DFT results

substrate-free HfO$_{2}$ film with a thickness of 6 cation layers, cut parallel to the (001) plane of the polar Pca21 crystal, bulk polarization along c, 1×2 supercell, F⁻ bound to the positive termination and F in place of O on the negative one, 3 of each per 52 Å² cell / r2SCAN+rVV10 (remark: the same calculation in HSE06 missed its lab check; it may have no barrier to the lower form; only metastable; the k-mesh can miss a band edge) / bulk-referenced IP on the positive side of the polarization 7.74 eV / ionization energy from the bulk VBM at the negative polar surface 8.33 eV
freestanding (110)-oriented monoclinic ZrO$_{2}$ (P21/c) thin film with a thickness of 8 cation layers, bare slab subjected to a biaxial strain of +3% / r2SCAN+rVV10 (remark: not checked against measurements; the k-mesh can miss a band edge) / ionisation energy (mean of both faces) 6.19 eV / E$_{vac}$ − E$_{CBM}$ averaged over both faces 1.97 eV / calculated bandgap (counting any surface states) 4.22 eV
freestanding (011)-oriented monoclinic Hf$_{0.5}$Zr$_{0.5}$O$_{2}$ (P21/c) thin film with a thickness of 8 cation layers, Hf and Zr on alternate atomic planes, top and bottom surfaces each with 2 × (2 F in place of one O) per 38 Å² cell / one-shot HSE06 on r2SCAN+rVV10 orbitals and geometries (remark: this method missed its lab check; the k-mesh can miss a band edge) / ionisation energy from the bulk band edge (mean of both faces) 10.38 eV